According to r2SCAN+rVV10//rev-vdW-DF2, the reaction Hdmpd* → dmpd* + H* on Ru(0001) (Hdmpd: 2,4-dimethyl-1,3-pentadiene, dmpd: 2,4-dimethylpentadienyl) (remark: the same calculation in rev-vdW-DF2 missed its lab check) has an activation energy from the adsorbed reactant of 0.45 eV and an ETS − E(gas-phase reactant) of -2.55 eV.

At the RPBE//rev-vdW-DF2 level, the reaction Mo((CH3)3CN)2(N(CH3)2)2* → Mo(CH3C(CH2)(CH3)N)((CH3)3CN)(N(CH3)2)2* + H* on Mo(110) precovered with 4.6 H per nm² (1.75 nm² cell) shows an activation energy from the adsorbed reactant of 0.97 eV, an ETS − E(gas-phase reactant) of 0.64 eV and a difference in gas-referenced transition-state energy between the covered and clean surfaces (covered − clean) of 0.13 eV.

At the r2SCAN+rVV10//rev-vdW-DF2 level, NbF* → Nb* + F* on Si-terminated NbSi2(10-12) (remark: the same calculation in rev-vdW-DF2 missed its lab check; the saddle has no imaginary mode on a rigid slab; an earlier saddle may be higher) shows an activation energy from the adsorbed reactant of 0.85 eV.

According to RPBE//rev-vdW-DF2, SiH2Cl* ⟶ SiH2* + Cl* at the Si-terminated (011) facet of IrSi (lattice constants b < a < c) has an activation energy from the adsorbed reactant of 0.16 eV.

According to rev-vdW-DF2, the reaction H2O* → OH* + H* on Si-terminated TaSi2(10-12) (remark: this method missed its lab check; the surface itself rearranges) has an activation energy from the adsorbed reactant of 0.41 eV and an ETS − E(gas-phase reactant) of -0.03 eV.

According to optB88-vdW//rev-vdW-DF2, SiI2CH2CHCH2* → SiICH2CHCH2* + I* on Ni/Si-terminated NiSi(111) (remark: the same calculation in rev-vdW-DF2 missed its lab check) has an activation energy from the adsorbed reactant of 0.10 eV.

At the optB88-vdW//rev-vdW-DF2 level, the reaction Al(CH3CH(CH2)CH3)2(CH2CHCH2)* → Al(CH3CH(CH2)CH3)2* + CH2CHCH2* on Al/Ni-terminated NiAl(110) (remark: the same calculation in rev-vdW-DF2 missed its lab check) shows an activation energy from the adsorbed reactant of 0.10 eV and an ETS − E(gas-phase reactant) of -1.45 eV.

At the r2SCAN+rVV10//rev-vdW-DF2 level, the reaction cyclo[C(CH3)(Si)CHCHCHCH]* → (MeCp)* + Si* on Si-terminated PtSi(011) (axes b < a < c) (remark: the same calculation in rev-vdW-DF2 missed its lab check) shows an activation energy from the adsorbed reactant of 0.96 eV.